First-principles data

1. V4CP2 (P-62m): GGA-PBE cell volume per atom 11.9 Å^3/atom
2. hexagonal SbNbBi₂I₂ (#187): PBE+D3(BJ) lattice constant a 3.616 Å, c-axis lattice parameter 15.05 Å, density 8.638 g/cc, ⟨dNN⟩ 3.070 Å